Computed values

| crystal | symmetry | system | theory | remark | ΔE_f [eV per atom] |
|---|---|---|---|---|---|
| Ta2BSe2 | R-3m | sheet, 1 layer | LDA | doubtful: it includes the strain energy of another functional's geometry | -0.8 |